Simulation summary

zinc-blende SiGe(110) slab, slab thickness 4.0 Å, H-passivated
functional: PBEsol
remark: doubtful: it includes the strain energy of another functional's geometry
excess energy per unit surface area vs. the bulk and free H2 molecules: 0.259 J m-2